According to r²SCAN, O vacancy with 2 added H atoms near the amorphous HfO$_{2}$/amorphous SiO$_{2}$ interface (a-HfO$_{2}$ side of interface 1, d = 5.5 Å) (remark: one site in one model; shallow levels aren't counted; the passivant doesn't stay bonded at the defect) has a stable charge state at the a-HfO$_{2}$ VBM of 4 e and a most stable charge state when E$_{F}$ lies at the CBM of a-HfO$_{2}$ of 0.00 e.